{"compound": "(101)-oriented alpha-cristobalite SiO₂ with 4.9 Q3 Si-OH surface sites per nm²", "system": "band of the O-H stretch of hydrogen-bonded OH bonded to Si (one mode per cell) at the reacting site before the step Al-O-H* + Hf(NMe2)4 → Al-O-Hf(NMe2)3* + HNMe2 (earlier: AlMe3 monomer binds at O-H and loses Me as CH4, then H2O replaces the grafted group's Me with OH, releasing CH4 (twice)), 1.6 nm² cell", "method": "DFT (PBEsol)", "remark": "not checked against measurements", "IIR per cell (E ⊥ surface) [km/mol]": 290}
{"compound": "otherwise hydrogen-terminated Si(110) surface", "system": "band of the umbrella of GeH3 bonded to Si (mixed with the umbrella of GeH3 bonded to Ge; one mode per cell) at the reacting site after the step Ge2H6(g) → GeH3* + GeH3* (at two bonded surface atoms (bare Si and bare Ge)), 1.3 nm² cell", "method": "DFT (PBEsol)", "remark": "not checked against measurements; the product may have lower forms", "IIR per cell (E ⊥ surface) [km/mol]": 97}
{"compound": "β-Si₃N₄(0001) surface terminated with 6.0 NH₂ and 6.0 NH per nm²", "system": "band of the bend of NH bonded to two Si (the highest in wavenumber of 4 such; one mode per cell) at the reacting site after the step N-H* + SiCl4 → N-SiCl3* + HCl, 1.5 nm² cell", "method": "DFT (PBEsol)", "remark": "not checked against measurements; the product may have lower forms", "IIR per cell (E ⊥ surface) [km/mol]": 120}